Ca2Mn12P7 (P-6)
functional: DFT (r2SCAN)
plasma frequency: 1.11 eV
root-mean-square Fermi velocity: 1.19 ×10⁵ m/s
ρ0 × λ: 53.3 ×10⁻¹⁶ Ω m²
lowest free-carrier plasma energy: 1.04 eV
maximum plasma energy ħω_p: 1.23 eV
product of bulk resistivity and mean free path (ρ0λ) along the optimal axis: 46.3 ×10⁻¹⁶ Ω m²

Y₂Pt₅B (No. 8)
functional: DFT (r2SCAN)
plasma frequency: 3.62 eV
root-mean-square Fermi velocity: 6.52 ×10⁵ m/s
ρ0 × λ: 26.4 ×10⁻¹⁶ Ω m²
lowest free-carrier plasma energy: 2.90 eV
maximum plasma energy ħω_p: 3.98 eV
product of bulk resistivity and mean free path (ρ0λ) along the optimal axis: 22.6 ×10⁻¹⁶ Ω m²

CaMg₅Ga₂ (No. 71)
functional: DFT (r2SCAN)
plasma frequency: 4.67 eV
root-mean-square Fermi velocity: 7.37 ×10⁵ m/s
ρ0 × λ: 17.3 ×10⁻¹⁶ Ω m²
lowest free-carrier plasma energy: 4.48 eV
maximum plasma energy ħω_p: 4.97 eV
product of bulk resistivity and mean free path (ρ0λ) along the optimal axis: 15.3 ×10⁻¹⁶ Ω m²

LaMg₂Co (No. 63)
functional: DFT (r2SCAN)
plasma frequency: 1.86 eV
root-mean-square Fermi velocity: 2.50 ×10⁵ m/s
ρ0 × λ: 38.7 ×10⁻¹⁶ Ω m²
lowest free-carrier plasma energy: 1.55 eV
maximum plasma energy ħω_p: 2.20 eV
product of bulk resistivity and mean free path (ρ0λ) along the optimal axis: 30.5 ×10⁻¹⁶ Ω m²